Simulation summary

According to DFT-r2SCAN, BaCdF4 [Cmc21] has an electron effective mass me* along the c direction of 0.57 m_0, a conduction-band effective mass along a of 0.57 m_0 and an electron effective mass along b of 0.67 m_0. At the DFT-r2SCAN level, CaPd4Ga8 [I4/mmm] shows an average Bader volume of Ca of 13.6 Å³, an average Bader volume of Pd of 18.4 Å³ and an average Bader volume of Ga of 15.6 Å³. According to DFT-r2SCAN, La3Ni2Zn7 [R-3m] has a first-neighbor distance r(Ni–Zn) of 2.43 Å, a distance between nearest zinc atoms of 2.62 Å, a first-neighbor distance r(La–Zn) of 3.10 Å and a first-neighbor distance r(La–Ni) of 3.22 Å. At the r2SCAN+rVV10 level, Ca6PtP2 [P-62m] shows a D_calc of 3.63 g/cc.